Calculated properties

When Ta self-diffusion along the Σ3 (112)[1-10] symmetric tilt grain boundary in bcc Ta is calculated with DFT-PBEsol (remark: the same calculation in r2SCAN missed its lab check), the migration barrier of the Ta vacancy (along [1-10]) is 0.73 eV, the migration barrier of the Ta vacancy (along [11-1]) is 0.40 eV, the migration barrier of the Ta self-interstitial (along [1-10]) is 1.21 eV and the migration barrier of the Ta self-interstitial (along [11-1]) is 0.00 eV.